Calculated properties

PBEsol predicts that an O atom occupying a N lattice site (O_{N}) in GaMn3N [R-3m] (1 of 7 replaced) has a unit-cell edge length a of 5.267 Å, a lattice parameter c of 6.450 Å, an average bond length at the dopant site (6 nearest neighbors) of 1.875 Å and a relative change in volume per atom of 0.144 %.
r2SCAN predicts that Au2VNb2(0 0 1) [I4/mmm] (t_film = 15.2 Å) has a workfunction of 4.8 eV.
BEEF-vdW predicts that the (010) surface of RhNbO4 [P2/c] (11.4 Å film) has a theoretical bandgap energy of 0.8 eV.
HSE06 predicts that a Cd atom occupying a Sc lattice site (Cd_{Sc}) (site 2 of 2) in HfPbSc2O6 [R3] (1 of 8 replaced) (remark: doubtful: it includes the strain energy of another functional's geometry) has a substitutional energy of 7.9 eV.
HSE06 gives BiY3C6N12 [R3] an atomic volume of 17 A^3/atom.
MACE-MPA-0 (machine-learned potential) gives the (010) surface of CrRu2 [Pnma] (6.0 Å film) a surface energy per unit area of 2.4 J/m2.
HSE06 predicts that NiPd3Mn4 [Fmmm] has a theoretical bandgap energy of 0.0 eV.
PBEsol gives Zn2PdMg4 [R-3m] an electronic density of states near the Fermi level (within about 0.4 eV) of 0.326 states/eV per atom.
HSE06 predicts that SrO2(0 0 1) [Immm] (t_film = 9.7 Å) has a surface energy per unit area of 0.7 J/m2.
r2SCAN gives L12 Cu3Pt(3 1 1) (t_film = 5.5 Å) a mean nearest-neighbour distance of 2.509 Å, a height difference between the highest and lowest nuclei in the film of 4.250 Å and a shortest interatomic distance of 2.493 Å.
HISS predicts that Al9Cu2Ir [P4/mmm] has an electronic density of states near the Fermi level (within about 0.4 eV) of 0.253 states/eV per atom.
r2SCAN gives Ag2SiS3 [Cmc21] an atomic volume of 21 A^3/atom.